According to rev-vdW-DF2, anorpiment (arsenious sulfide) (No. 2) (2 GPa) has a lowest photon energy hν with α ≥ 10 μm⁻¹ of 2.139 eV, a reflectance (589 nm) of 37.42 %, a refractive index at 589 nm of 4.108, a 589 nm extinction coefficient of 0.406, a refractive index at 193 nm of 1.465 and a 193 nm extinction coefficient of 2.065. Experimentally, As2S3 (amorphous) at ambient pressure has a refractive index of 2.4 (at 2000 nm).

According to r²SCAN, alpha-trizinc diphosphide (No. 137) (-1.2% uniaxial deformation along [001]) has a mean lateral strain ε_lat of 0.390 %.

According to HSE06, LuAlH₆ (No. 166) (4 GPa) has a relative change in volume ΔV/V0 of -4.540 %.

According to SevenNet-0+D3(BJ) (machine-learned potential), La₂ScAlO₆ (No. 12) has a lowest zone-center optical phonon frequency (negative if imaginary) of 63.30 cm⁻¹.

At the SevenNet-0+D3(BJ) (machine-learned potential) level, RbCdCO₃H (No. 187) shows a lowest zone-center optical phonon frequency (negative if imaginary) of -183.9 cm⁻¹.

At the PET-OMat-S (machine-learned potential) level, VFeCoRh (No. 47) shows a volume per atom of 12.3 Å³/atom.

According to PBEsol, SrHOF (No. 186) has a ΔHf of -2.60 eV atom⁻¹.

According to MS2, vanadium digermanide (VGe₂) (No. 180) has a volume per atom of 14.3 Å³/atom.

At the PBEsol+DMFT level, Ba2MnWO6 (I4/mmm) (remark: not the ground state) shows a largest persistent d-electron local moment in the paramagnet of 4.777 μB and a maximum short-time (τ = 0) d-shell moment of 4.799 μB.

At the HSE06 level, niobium diarsenide (NbAs₂) (No. 12) (+2.4% biaxial strain parallel to (001)) shows a strain energy per atom of 20.85 meV/atom and an avg. in-plane stress (+ = tension) of 6.586 GPa.

At the PBEsol level, Ca2ZrBiO6 (P21/c) shows a Ca-site bond length averaged over the 8 nearest neighbours of 2.577 Å.

According to vdW-DF2, CrMnAs (P4/nmm) (remark: doubtful) has a DOS within ~0.2 eV of EF of 1.169 states/eV per atom, a spin polarization near the Fermi level of 4.03 %, a maximum local spin moment of 2.182 μB, a MAE per atom (> 0 for easy axis) of -0.066 meV/atom, a magnetocrystalline anisotropy constant K (K > 0 for an easy axis) of -0.812 MJ/m³ and a local orbital moment on the most magnetic species of 0.017 μB. As measured, CrMnAs (Cu2Sb type, P4/nmm) has an ordered moment of 3.14 μB (for Mn, M(II) site, mainly Mn).